DFT results

PBEsol predicts that In4Al2PN5 (space group P3m1) (remark: without LO-TO splitting) has a top optical phonon of 708 cm-1.
PBEsol gives Nb4Rh4Ga2BiSb (space group I-4) an elastic Debye temperature of 334.8 K.
LDA+U predicts that AlVO4 (space group F-43m) (at a pressure of 6 GPa) has a volume of 20 Å³/atom.
MACE-MPA-0 (machine-learned potential) gives Sc2PSe (space group P4/mmm) a lowest optical phonon at the zone centre (negative if imaginary) of 103.5 cm⁻¹.
GFN1-xTB (tight binding) gives VPd7 (space group I4/mmm) (uniaxially strained by +2% along [110], zero transverse strain) an energy relative to the unstrained cell of 3.830 meV/atom and a uniaxial stress, positive in tension of 3.659 GPa.
rVV10 predicts that Bi3S3O2 (space group I4/mmm) (+1.5% uniaxial deformation along [100]) (remark: without LO-TO splitting) has a top optical phonon of 488 cm-1.
AM05 predicts that Sr6Ag3AlSn2 (space group C2) has a density of states within about 0.4 eV of the Fermi level of 0.705 states/eV per atom.
r²SCAN gives AgCu2AsTe4 (space group I-42m) a density of states within about 0.2 eV of the Fermi level of 0.209 states/eV per atom.